Simulation summary

| Formula | Symmetry | Theory | Result | experimental value |
|---|---|---|---|---|
| CuCm2O4 | I4/mmm | r2SCAN+U | highest spin moment in any atom-centred sphere 6.33 Bohr magnetons | - |
| BiOF | Pnma | DFT-r2SCAN | r2SCAN-calculated gap in the absence of spin-orbit effects 3.88 eV | BiOF (P4/nmm): band gap 3.6 eV (approximate value) |
| TbOs2 | P63/mmc | DFT-r2SCAN | Tb 5d partial density of states at the Fermi level per eV per Tb atom 0.41; Os 5d partial density of states at the Fermi level per eV per Os atom 1.17 | - |
| Ni5MgP2 | Immm | DFT-r2SCAN | K0 165 GPa | - |
| SnTiBa2O6 | Fm-3m | DFT-HSE06 | theoretical lowest direct bandgap 4.54 eV; theoretical band gap in the presence of spin-orbit coupling 4.48 eV; theoretical smallest direct gap including spin–orbit coupling (SOC) 4.54 eV | - |
| Al2ZnAu6 | Fmmm | DFT-r2SCAN | mean net atomic charge of Au from Bader analysis -0.77 e; mean net atomic charge of Zn from Bader analysis 0.64 e; mean net atomic charge of Al from Bader analysis 2.00 e | - |
| PuScK2O6 | Fm-3m | r2SCAN shifted to the HSE06 gap | lowest photon energy with direct absorption coefficient α_dir ≥ 10 μm⁻¹ 2.98 eV; coefficient of direct absorption for 589 nm light 0.00 per μm; ideal solar cell efficiency for a 0.5 μm thick absorber with direct absorption only 5.3 % | - |
| D022 TlPd3 | - | DFT-r2SCAN | CIE L* 82; redness (a*) 0.00; CIELAB b* (+ yellow, − blue) 6; chroma C* 6 | - |
| TaK2Cl4F2 | C2/m | DFT-HSE06 | theoretical electronic band gap 2.49 eV | - |
| Sr14Sn3As12 | R3 | r2SCAN+rVV10 shifted to the HSE06 gap | theoretical optical absorption onset relative to Eg 0.04 eV; lowest photon energy with direct absorption coefficient α_dir ≥ 10 μm⁻¹ 1.87 eV; coefficient of direct absorption for 589 nm light 14 per μm; ideal solar cell efficiency for a 0.5 μm thick absorber with direct absorption only 30.1 % | - |
| MnCuSbO6 | P42nm | DFT-HSE06 | magnitude of the largest Mn magnetic moment within atomic spheres 2.62 Bohr magnetons; magnitude of the largest Cu magnetic moment within atomic spheres 1.14 Bohr magnetons; magnitude of the largest O magnetic moment within atomic spheres 0.12 Bohr magnetons | - |
| EuOsO4 | P-1 | DFT-r2SCAN | mean net atomic charge of Eu from Bader analysis 2.06 e; mean net atomic charge of Os from Bader analysis 2.42 e; mean net atomic charge of O from Bader analysis -1.12 e | - |